DFT results

r²SCAN run on solute S at a Σ = 3 (110) twist boundary in BCC Mo, 1 solute atom per 0.84 nm² (remark: only its sign was checked against measurements) finished: Rice-Wang change in work of separation per solute atom, solute left in its as-cleaved position (negative if embrittling) = -2.59 eV, change in work of separation per unit area (solute left in its as-cleaved position) = -0.49 J/m2